Computed values

Calculations on uranyl dibromide (No. 62) with r2SCAN shifted to the HSE06 gap yield a calculated onset above band gap of 0.04 eV, an onset of direct absorption at 10 per μm of 2.76 eV, a direct absorption at 589 nm of 0.00 per μm and an efficiency of an ideal solar cell 0.5 μm thick by direct absorption of 9.0 %.